Simulation summary

Q: What does DFT-HSE06 give for YCoSi2 [Cmcm]?
A: The theoretical energy band gap is 0.0 eV.

Task: estimate the DFT-PBEsol result for Ir5Mo2Pd [Amm2].
Answer: average volume per atom 14 Å³/atom

Q: What does DD-r2SCANH give for phosphorus mononitride [C2/m]?
A: The theoretical lowest direct bandgap is 3.323 eV.

Task: estimate the rev-vdW-DF2 result for BiSTe [C2/m] (+3.6% uniaxial deformation along [010]).
Answer: theoretical energy band gap 0.0 eV

Task: estimate the PET-MAD-S 1.6 (machine-learned potential) result for GeSi2Sn3 [P-1].
Answer: polycrystalline shear modulus in the Voigt-Reuss-Hill approximation 31.56 GPa, E_Hill 79.69 GPa, maximum zone-centre phonon frequency ω_max of the modelled cell 414.7 cm^-1, energy of mixing ΔE_mix (reference states: Ge2Si and Sn2Si, both in space group Imma) 10.23 meV per atom, Voigt-Reuss-Hill Poisson ratio ν_VRH 0.262 and Vickers hardness predicted by an empirical model 4.766 GPa

Task: estimate the PBEsol+DMFT result for B2 ZnMn [Pm-3m] (on the lattice of TaMn).
Answer: theoretical energy band gap 0.0 eV

Q: What does BEEF-vdW give for strontium molybdate(IV) [C2/m]?
A: The enthalpy of formation is -2.4 eV/atom.
When SrMoO3 (Pm-3m) is measured, the formation enthalpy is -306 kcal/mol (298 K).

Q: What does rev-vdW-DF2 give for Pb3Rh5 [Cmmm]?
A: The mean density of states in a window of roughly ±0.2 eV centred on EF is 0.621 states/eV per atom.

Q: What does r2SCAN+D3(BJ)-ATM give for ZnVO3 [Cmcm] (remark: doubtful)?
A: The electron effective mass is 1.88 m0.

Task: estimate the DFT-r2SCAN result for Cu2NiSn2 [P-6m2].
Answer: theoretical density 8.670 g/cm^3, average nearest-neighbor distance 2.506 Å, lattice parameter a 4.291 Å, cell parameter along the c axis 5.082 Å and average nearest-neighbor distance at the 11-coordinate Ni site 2.660 Å

Task: estimate the DFT-PBEsol result for ordered Mg0.5Hg0.5ThN2 [Pmm2].
Answer: average volume per atom 16 Å³/atom

Task: estimate the r2SCAN+SOC result for D1a Ni4W (+2% uniaxial deformation along [100]).
Answer: mean density of states in a window of roughly ±0.2 eV centred on EF 0.845 states/eV per atom, strain energy 2.614 meV per atom and axial stress under uniaxial loading (tensile positive) 3.897 GPa

Task: estimate the SevenNet-l3i5 (machine-learned potential) result for NbRh2Hg [I4/mmm] (-2% biaxial strain in the (001) plane) (remark: without LO-TO splitting).
Answer: top zone-centre optical mode 174 cm^-1

Task: estimate the DFT-PBEsol result for AgCuNb [P63/mmc].
Answer: mean density of states in a window of roughly ±0.4 eV centred on EF 0.370 states/eV per atom, polycrystalline shear modulus in the Voigt-Reuss-Hill approximation 78.17 GPa, E_Hill 203.6 GPa, maximum zone-centre phonon frequency ω_max of the modelled cell 250.8 cm^-1, energy of mixing ΔE_mix (reference states: NbCu2 and NbAg2, both in space group P6/mmm) 28.60 meV per atom and Voigt-Reuss-Hill Poisson ratio ν_VRH 0.302

Task: estimate the DFT-PBEsol result for ordered CsNa0.5Li0.5Te [P-4m2].
Answer: static k value 10

Q: What does rSCAN give for AuIr2Zn3 [P4/mmm]?
A: The mean density of states in a window of roughly ±0.2 eV centred on EF is 0.246 states/eV per atom.

Q: What does HSE12s give for Al2CoYZn [I4mm]?
A: The average volume per atom is 17 Å³/atom.

Q: What does vdW-DF-cx give for KNaSe [P4/nmm]?
A: The theoretical energy band gap is 1.6 eV.

Task: estimate the SCAN result for Al6CuPtRu4 [C2/m] (remark: doubtful: it includes the strain energy of another functional's geometry).
Answer: energy of mixing ΔE_mix (reference states: Ru2PtAl3 and Ru2CuAl3, both in space group Cmmm) -23.61 meV per atom

Q: What does r2SCAN+D3(BJ) give for CaMgRa2Se4 [P2/m] (remark: doubtful)?
A: The electron effective mass is 0.43 m0.

Q: What does DFT-HSE06 give for Cu2Al2SeSTe2 [C2]?
A: The theoretical energy band gap is 1.8 eV.

Task: estimate the HSEsol result for ordered W0.75Mo0.25 [Pm-3n].
Answer: theoretical energy band gap 0.0 eV

Task: estimate the DFT-PBEsol result for CaLuSe2 [R-3m].
Answer: enthalpy of formation -1.8 eV/atom

Task: estimate the DFT (LDA) result for L12 GeMn3 (-1.2% uniaxial deformation along [001]).
Answer: theoretical energy band gap 0.0 eV
In the lab, unstrained GeMn3 (phase not stated) shows a band gap of 0 eV (a metal, no gap).

Q: What does DFT-r2SCAN give for ZnCdOS [Cc]?
A: The enthalpy of formation is -1.1 eV/atom.

Task: estimate the optB86b-vdW result for Hg3MoN4 [Pmn21] (remark: doubtful: it includes the strain energy of another functional's geometry).
Answer: enthalpy of formation 0.5 eV/atom

Q: What does DFT-HSE06 give for Al4As3In3P4 [R3m] (at 2 gigapascals)?
A: The theoretical lowest direct bandgap is 1.851 eV.

Q: What does DFT-PBEsol give for In2Si2Y [I4/mmm]?
A: The product of resistivity and electron mean free path along the c direction is 5.824 10⁻¹⁶ Ω m².

Q: What does DFT-HSE06 give for AgGaSc [P-6m2]?
A: The Debye temperature from elastic wave velocities is 347.7 K.

Task: estimate the DFT-r2SCAN result for Cl5Cs2GeI [I4mm].
Answer: theoretical energy band gap 1.5 eV

Q: What does DFT-PBEsol give for ordered Ga0.5Al1.5BP3 [P3m1]?
A: The B0 is 100 GPa.

Task: estimate the DFT-PBEsol result for Mo2Ta3 [R-3m].
Answer: average volume per atom 17 Å³/atom